Simulation summary

Hf3Mn4Ge4 [Immm]; DFT-r2SCAN; computed band gap: 0.00 eV
orthorhombic Rh₂Ni₅Mn [No. 55]; DFT-r2SCAN; electrons per atom (filled shells, Mn 3d): 5.6; band centre from the Fermi level (filled shells, Mn 3d): -2.55 eV; electrons per atom (filled shells, Ni 3d): 8.7; band centre from the Fermi level (filled shells, Ni 3d): -2.15 eV; electrons per atom (filled shells, Rh 4d): 8.4; band centre from the Fermi level (filled shells, Rh 4d): -2.83 eV